With MACE-MPA-0 (machine-learned potential), we obtain for Ta2AlW6Ti3 (Imm2, #44) a vt (polycrystal) of 2.419 km/s and a Debye temperature derived from elastic moduli of 318.0 K.
Calculations on Cs2RbBi3Te2SSe3 (P1, #1) with PET-OMat-S (machine-learned potential) yield a vt (polycrystal) of 1.583 km/s and a Debye temperature derived from elastic moduli of 158.5 K.
With PET-OMat-S (machine-learned potential), we obtain for Ta3NbRh4In2 (Amm2, #38) a vt (polycrystal) of 1.807 km/s and a Debye temperature derived from elastic moduli of 235.0 K.
With PBEsol, we obtain for GdNiAs (P6_3/mmc, #194) a vt (polycrystal) of 2.453 km/s and a Debye temperature derived from elastic moduli of 311.3 K.
With PET-OMat-S (machine-learned potential), we obtain for AgCuZnSiTe2Se2 (P1, #1) a vt (polycrystal) of 1.916 km/s and a Debye temperature derived from elastic moduli of 215.6 K.
With r2SCAN, we obtain for In2Ga2P3As (Cmm2) a vt (polycrystal) of 2.963 km/s and a Debye temperature derived from elastic moduli of 342.4 K.
With SG4, we obtain for Mg2Hg2S2SeTe (Cm, #8) a vt (polycrystal) of 1.549 km/s and a Debye temperature derived from elastic moduli of 173.3 K.
With MACE-MPA-0 (machine-learned potential), we obtain for Sr6Ir3ZnCd2 (Cm, #8) a vt (polycrystal) of 1.303 km/s and a Debye temperature derived from elastic moduli of 132.4 K.
With rigid-ion Morse (force field), we obtain for Sr3Ca3GeO8 (C2/m, #12) a vt (polycrystal) of 3.549 km/s and a Debye temperature derived from elastic moduli of 471.6 K.
Calculations on Hg4Zn4Se5S3 (P1, #1) with MACE-MPA-0 (machine-learned potential) yield a vt (polycrystal) of 1.718 km/s and a Debye temperature derived from elastic moduli of 194.8 K.
With PBEsol, we obtain for Li2LaYSe4 (P2/m, #10) a vt (polycrystal) of 2.206 km/s and a Debye temperature derived from elastic moduli of 254.7 K.
With PET-OMat-S (machine-learned potential), we obtain for Fe2CoNi5 (P2/m, #10) a vt (polycrystal) of 3.200 km/s and a Debye temperature derived from elastic moduli of 477.7 K.
Calculations on RbKIn2PbSn (Imm2, #44) with MACE-MPA-0 (machine-learned potential) yield a vt (polycrystal) of 1.223 km/s and a Debye temperature derived from elastic moduli of 121.7 K.
Calculations on BaAsO3 (Fm-3m, #225) with PBEsol yield a vt (polycrystal) of 3.479 km/s and a Debye temperature derived from elastic moduli of 491.5 K.
With BEEF-vdW, we obtain for Ba2Ac2O4IBr (Amm2, #38) a vt (polycrystal) of 1.486 km/s and a Debye temperature derived from elastic moduli of 163.6 K.
With PET-OMAD-S (machine-learned potential), we obtain for InGaAl2Sb4 (Cm, #8) a vt (polycrystal) of 2.261 km/s and a Debye temperature derived from elastic moduli of 240.7 K.
Calculations on Ba2SrCaBi2Br2 (R3m, #160) with PET-MAD-S 1.6 (machine-learned potential) yield a vt (polycrystal) of 1.597 km/s and a Debye temperature derived from elastic moduli of 153.7 K.
With PBEsol, we obtain for FrCsTiCl6 (F-43m, #216) a vt (polycrystal) of 1.240 km/s and a Debye temperature derived from elastic moduli of 132.3 K.
With PBEsol, we obtain for K2Al2SeS3 (P1, #1) a vt (polycrystal) of 1.768 km/s and a Debye temperature derived from elastic moduli of 188.5 K.
With r2SCAN, we obtain for Rb2LuGaBrCl5 (P1, #1) a vt (polycrystal) of 1.050 km/s and a Debye temperature derived from elastic moduli of 111.3 K.
Calculations on NaAg3Br3I (P4/mmm, #123) with PBEsol yield a vt (polycrystal) of 1.391 km/s and a Debye temperature derived from elastic moduli of 160.6 K.
With HSE06, we obtain for In2Ga2P3Sb (Amm2, #38) a vt (polycrystal) of 2.813 km/s and a Debye temperature derived from elastic moduli of 318.3 K.
With PET-OMat-S (machine-learned potential), we obtain for La2MgScNi4Ga4 (C2/m, #12) a vt (polycrystal) of 2.095 km/s and a Debye temperature derived from elastic moduli of 265.1 K.
Calculations on Ba2Ag2Bi2Se5S (Pm, #6) with PBEsol yield a vt (polycrystal) of 1.808 km/s and a Debye temperature derived from elastic moduli of 198.3 K.